1. Rh monomer on monolayer WS₂: r2SCAN+rVV10 minimum adatom–S distance in the ground-state adsorption geometry 2.25 Å, adatom z coordinate at its ground-state site, with the clean surface's topmost atom at z = 0 1.22 Å, net Bader charge at the lowest-energy adsorption site 0.25 e, unsigned Hirshfeld spin moment of the adatom in its ground-state adsorption site 0.71 Bohr magnetons
2. 4H-SiC in P6₃mc, hexagonal, S_C–N_C center, 4H polytype, charge 0, spin 1/2, on the hexagonal site of C and the quasi-cubic site of C, about Cs symmetry, nucleus: Si with 4 C at 1.88 to 1.90 Å, 2.75 Å from the atom with the most spin: DD-PBE0 on HSE06 geometries (remark: probably depends on the cell's size) ∫(ρ↑ − ρ↓) dV over the atom's Voronoi cell 0.058 electrons